First-principles data

Ni2AuZn4 (I4/mmm, no. 139); DFT-r2SCAN; average Bader charge of Ni: -0.29 e; average Bader charge of Au: -0.74 e; average Bader charge of Zn: 0.33 e
Ag9Ge2O8I (C2/m, no. 12); DFT-r2SCAN; average Bader charge of Ag: 0.57 e; average Bader charge of Ge: 2.41 e; average Bader charge of O: -1.19 e; average Bader charge of I: -0.47 e
CsAg2Hg2F7 (I4/mmm, no. 139); DFT-r2SCAN; average Bader charge of Cs: 0.93 e; average Bader charge of Ag: 0.77 e; average Bader charge of Hg: 1.31 e; average Bader charge of F: -0.73 e
Zr4Co2In5 (P2/m, no. 10); DFT-r2SCAN; average Bader charge of Zr: 1.31 e; average Bader charge of Co: -1.29 e; average Bader charge of In: -0.53 e